- wurtzite GaN, complex of a S atom occupying a N lattice site and a vacant Ga site, charge +1, spin 3/2, about C3v symmetry, nucleus: Ga with 4 N at 1.93 to 1.94 Å, 1.93 Å from the atom with the most spin, mean of 6 alike: DD-PBE0 on HSE06 geometries (remark: the ground state is unsure; the isotropic part lacks core polarization) A<sub>iso</sub>(⁶⁹Ga) -33.7 MHz, dipolar hyperfine coupling T(⁶⁹Ga) (A∥ = A<sub>iso</sub> + 2T) 0.31 MHz